formula & symmetry & case & theory & remark & substitution energy E$_{sub}$ [eV] \\
\hline
Pd5In & R32 & Au substituting for Pd (next to 2 In and 10 Pd), 1 in 20 & PET-OMAD-S (machine-learned potential) & - & -0.06 \\
ordered GaP$_{0.625}$As$_{0.375}$ & No. 156 & Zn-on-Ga substitution (site 2 of 8), 1 of 24 replaced & hybrid DFT (HSE06) & doubtful: it includes the strain energy of another functional's geometry & 1.14 \\